Computed values

a-GeS2, reaction Ge-S + H2S → Ge-SH + H-S of one molecule with one Ge-S bond, single 2.14 Å bond picked for low TS energy, attacked Ge 3-fold coordinated by S, leaving S 2-fold coordinated by Ge, bond angle at that S 100° by r2SCAN on r2SCAN+rVV10 geometries (remark: not checked against measurements; a learned potential made the glass) -> pre-reactive complex energy relative to the separated reactants (free molecule and empty glass) -0.81 eV
a-SiO2 with a low mass density, reaction Si-O + HCl → Si-Cl + H-O of one molecule with one Si-O bond, for one representative 1.62 Å Si–O bond, attacked Si coordinated by 4 O, leaving O by 2 Si, Si–O–Si angle 123° by rev-vdW-DF2 on r2SCAN+rVV10 geometries (remark: not checked against measurements; the glass is a bond-switching model) -> pre-reactive complex energy relative to the separated reactants (free molecule and empty glass) -0.33 eV
amorphous Si28B6P4O75 (BPSG, 3 B : 2 P : 14 Si), reaction B-O + HBr → B-Br + H-O of one molecule with one B-O bond, for cleavage of one typical 1.38 Å bond between the B under attack (bound to 3 O) and the departing O (bound to 1 B and 1 P, bond angle 142°) by r2SCAN+rVV10 (remark: not checked against measurements; the glass is a bond-switching model) -> pre-reactive complex energy relative to the separated reactants (free molecule and empty glass) -0.03 eV
a-Si2N2O, reaction Si-N + HCl → Si-Cl + H-N of one molecule with one Si-N bond, one typical site, r(Si–N) = 1.76 Å, CN of attacked Si = 1 O + 3 N, CN of leaving N = 3 Si, θ(Si–N–Si) = 134°, 139° from the reacting bond by rev-vdW-DF2 on r2SCAN+rVV10 geometries (remark: not checked against measurements; a learned potential made the glass) -> pre-reactive complex energy relative to the separated reactants (free molecule and empty glass) 2.29 eV